Q: What does DFT-r2SCAN give for Si on Ga's site with added H near the interface of Al2O3 on Al0.25Ga0.75N(0001) (3.4 Å into the Al0.25Ga0.75N from interface 1, the Ga face, (0001), of Al0.25Ga0.75N against Al2O3) (remark: one site in one model; the passivant doesn't stay bonded at the defect; the same calculation in HSE06 missed its lab check)?
A: The +2/0 trap level above the Al0.25Ga0.75N valence band edge is 2.03 eV.